Computed values

β-Si3N4 (P63/m), Hf on Si's site next to a vacancy of N, on the N site with 3 Si neighbours at a mean 1.74 Å, net spin 0 μB at charge -1 and 1 μB at charge -2, in a metastable form at charge -1
functional: r2SCAN meta-GGA
remark: such barriers missed their lab check, and real ones can be far lower
classical capture barrier from the configuration-coordinate curves (electron capture at charge -1): 0.08 eV
Marcus capture barrier (electron capture at charge -1): 0.07 eV

alpha-Al2O3, N interstitial, total spin moment of 2 μB in the +1 charge state and 1 μB in the 0 charge state
functional: r2SCAN meta-GGA
remark: the same atoms are lower as another defect; such barriers missed their lab check, and real ones can be far lower
classical capture barrier from the configuration-coordinate curves (hole capture at charge 0): 0.05 eV
Marcus capture barrier (hole capture at charge 0): 0.00 eV

ordered Hf0.5Zr0.5O2 (Pc), N at the O position, O site, 2 Hf + 2 Zr neighbours at a mean 2.19 Å, net moment 1 μB at charge 0 and 0 μB at charge -1, metastable form at charge 0
functional: r2SCAN meta-GGA
remark: one charge is never the lowest (negative U); such barriers missed their lab check, and real ones can be far lower
classical capture barrier from the configuration-coordinate curves (electron capture at charge 0): 1.29 eV
Marcus capture barrier (electron capture at charge 0): 1.58 eV

4H-SiC (P63mc), Mg on Si's site next to a vacancy of Si, on the quasi-cubic site of Si and the quasi-cubic site of Si, net spin 1 μB at charge -1 and 2 μB at charge -2, in a metastable form at charge -2
functional: r2SCAN meta-GGA
remark: the same atoms are lower as another defect; may be a broken-symmetry spin state; the spin is unsure; the pair isn't bound at some charges; one vibration describes it poorly; such barriers missed their lab check, and real ones can be far lower
classical capture barrier from the configuration-coordinate curves (electron capture at charge -1): 1.95 eV
Marcus capture barrier (electron capture at charge -1): 0.62 eV